{"compound": "rhombohedral germanium telluride", "system": "(0001) surface plane", "method": "r2SCAN+D4", "remark": "may be polar", "surface formation energy [J m-2]": 0.35}
{"compound": "Cd2CuGaTe4", "space_group": "I-4, #82", "system": "(101) surface plane", "method": "DFT-r2SCAN", "surface formation energy [J m-2]": 0.43}
{"compound": "NiTe2V", "space_group": "P-3m1, #164", "system": "(01-12) surface plane", "method": "DFT-r2SCAN", "surface formation energy [J m-2]": 0.49}
{"compound": "Al24BiGa7N32", "space_group": "Cm, #8", "system": "(010) surface plane", "method": "DFT-r2SCAN", "surface formation energy [J m-2]": 2.13}